Computed values

- amorphous HfO2 surface with an OH density of 6.7 nm⁻², reaction O-[C4H12NSi]* + Hf(NEtMe)4 → O-Hf(NEtMe)3* + [C4H12NSi]NEtMe (Hf(NEtMe)4 = tetrakis(ethylmethylamido)hafnium) at a full inhibitor layer of bis(dimethylamino)dimethylsilane (bound by SiMe2(NMe2)2 + H* → SiC4H12N* + C2H7N; 1.7 per nm²), less one molecule per cell,, 1.19 nm² surface unit cell: optB88-vdW//r²SCAN+rVV10 (remark: not checked against measurements; one patch of a glass that a learned potential made) ΔE_rxn (separated reactants → adsorbed products) -0.81 eV, reaction energy from the separated reactants to the separated products -0.30 eV
- tetragonal BaTiO3 (P4mm), Cr on Ti's site: DD-RSH-CAM (remark: the perfect host is probably unstable at 0 K; less sure for a partly filled d or f shell; a charge may not be stable; this method missed its lab check) trap level Et − Ev (+2/+1) 0.81 eV, trap depth Ec − Et (+2/+1) 3.55 eV, trap level Et − Ev (+1/0) 0.95 eV, trap depth Ec − Et (+1/0) 3.40 eV, trap level Et − Ev (0/−1) 0.97 eV, trap depth Ec − Et (0/−1) 3.39 eV
- reaction Ru(C2H5)(Cp)* → Ru(C2H5)* + (Cp)* on Ru(10-15): harmonic transition-state theory on r²SCAN+rVV10//rev-vdW-DF2 (remark: the same calculation in rev-vdW-DF2 missed its lab check on barriers) log10 of the rate constant of the forward reaction in s⁻¹ at 200 °C 11.2, log10 of the rate constant of the forward reaction in s⁻¹ at 300 °C 11.5, log10 of the rate constant of the forward reaction in s⁻¹ at 400 °C 11.8, log₁₀(k_−1/s⁻¹), reverse step, per site with θ = 1 for each reacting adsorbate, T = 300 °C 6.8
- bixbyite In2O3 (Ia-3), Ca migration by the interstitial mechanism, path: the lowest for long-range travel, charge +2: DFT (r2SCAN) (remark: not checked against measurements) E_mig 1.41 eV, migration volume (positive if pressure raises the barrier) 6.0 Å3, strain derivative of the migration barrier for biaxial strain in the (001) plane (tensile positive), minimum over orientations -155 meV/%, biaxial strain sensitivity of the activation energy for migration, (001) plane, tension positive, signed maximum over orientations 28 meV/%, min. dE_m/dε over orientations (uniaxial stress ∥ [110], tensile ε > 0) -131 meV/%, upper limit over orientations of the slope of hopping barrier versus tensile strain, uniaxial loading along [110] 60 meV/%
- gaseous NiHI: ωB97M(2)//PBE0-D3(BJ) EBS(MS = 0) − E(S = 1) 14.5 kJ mol⁻¹
- PH3 adsorbed on 4H-SiC(0001), with one H on each top Si atom, coverage 1.02 per nm², intact: r²SCAN+rVV10 net charge of the adsorbed species by Bader partitioning 0.00 e, adsorbate-induced shift of the vacuum level 0.01 eV
- a free-standing (111) film of 6 cation layers cut from monoclinic (P21/c) ZrO2, bare: one-shot HSE06 on r²SCAN+rVV10 orbitals and geometries (remark: not checked against measurements; the k-mesh can miss a band edge) E_vac − E_VBM averaged over both surfaces 7.86 eV, average electron affinity (EA) of the top and bottom surfaces 2.52 eV, calculated electronic band gap (counting any surface states) 5.35 eV
- Al0.75Sc0.25N in the NaCl (B1) structure containing 50% gallium on the metal sites, fully relaxed, single Ga24Sc12Al12N48 SQS: DFT (r2SCAN) a-axis length 4.258 Å
- additional gallium atom in an a-C:H matrix with 36 atomic percent hydrogen, ensemble mean over amorphous models, lowest-energy site in each: r²SCAN+rVV10 on r²SCAN geometries (remark: not checked against measurements; the glass is a bond-switching model; charge or spin leaves the guest in some cells) trap level Et − Ev (+1/0) 0.49 eV
- amorphous SrTiO3 network, reaction Ti-O + H2O → Ti-OH + H-O of one molecule with one Ti-O bond, single site picked for low TS energy, d(Ti–O) = 1.8 Å, attacked Ti coordination 5 O, leaving O coordination 1 Ti + 3 Sr, angles to the bond at that O = 100°, 100°, 106°: r²SCAN+rVV10 (remark: a learned potential made the glass; other bonds change too; rough, as the saddle's unstable mode wasn't resolved; the attacked bond doesn't fully break; a higher saddle may lie on the way) change in zero-point energy from the isolated gas molecule and empty glass to the transition state 0.09 eV
- oxidative attack of H2O2 together with HCl on the Si–Si bond of the silicon model cluster SiH(SiH3)2-SiH3 in water, microsolvated by 3 additional waters, 1 M etchant with its components preassociated, oxidation in a single step: r²SCAN-D4/SMD//B3LYP-D4 (remark: this method missed its lab check) complexation free energy at 25 °C (reactant complex minus separated reactants) 34.9 kJ mol⁻¹, Gibbs energy of the transition state relative to the separated reactants (2 Si-O bonds form, Si-Si breaks, O-O breaks and H transfer, 25 °C) 91.9 kJ/mol, Gibbs free energy of the product complex relative to the separated reactants at 25 °C -442.4 kJ mol⁻¹
- GaN, Sn_Ga–H_i complex, charge 0, Cs symmetry, local vibrational mode: the highest of 3, mainly a stretch of Sn-H: DFT (r2SCAN) ω_harm 1717 1/cm, harmonic vibrational frequency (72-site supercell, single k-point) 1713 1/cm, harmonic vibrational frequency of the deuterated defect (H → D) 1227 1/cm
- amorphous SiO2 surface with an OH density of 4.1 nm⁻², reaction [C4H12NSi]* + Mo(C6H6)2 → [C4H12NSi]Mo(C6H6)* + C6H6 at a full inhibitor layer of bis(dimethylamino)dimethylsilane (bound by SiMe2(NMe2)2 + H* → SiC4H12N* + C2H7N; 2.1 per nm²), 1.45 nm² surface unit cell: optB88-vdW//r²SCAN+rVV10 (remark: not checked against measurements; a structure isn't fully relaxed; from a constrained structure, not a true saddle; one patch of a glass that a learned potential made; the slab has a lower form) ETS relative to the separated reactants 0.88 eV
- hydroxylated β-Ga2O3(010) with 5.8 terminal and 5.8 bridging OH/nm², reaction (O)2GaMe* + H2O → (O)2Ga(OH)* + CH4 (co-reactant's ligand exchange; following O-H* + GaMe3 → O-GaMe2* + CH4 and then O-H* + O-GaMe2* → (O)2GaMe* + CH4; the grafted Ga is bonded to two O and two OH of the surface), surface cell area 1.37 nm²: transition-state theory on HSE06-D3(BJ)//r²SCAN+rVV10 (remark: r2SCAN+rVV10 missed its lab check on barriers; a higher saddle may lie on the way; a lower path may exist; the barrier may be largely the molecule's release from another site) log₁₀ of the first-order rate constant for reaction from the adsorbed state, in s⁻¹, at 400 °C 1.8
- substrate-free Hf0.5Zr0.5O2 film 3 cation layers thick, cut parallel to the (210) plane of the antipolar Pbca crystal, 10.0 x 5.2 x 5.1 Å reference cell for hkl, interleaved Hf and Zr planes, uncovered surfaces: r²SCAN+rVV10 (remark: not checked against measurements; it may have no barrier to the lower form; only metastable) mean Bader charge of the cations in cation layer 1, counted inward from the surface and averaged over the two faces 2.58 e, mean Bader charge of the cations in cation layer 2, counted inward from the surface and averaged over the two faces 2.65 e
- gas-phase reaction [MoO2Cl2]2 → 2 MoO2Cl2: CCSD(T)//PBE0-D3(BJ) (remark: not checked against measurements; the dimer is a loose pair) dissociation enthalpy at 298 K 26.9 kJ mol⁻¹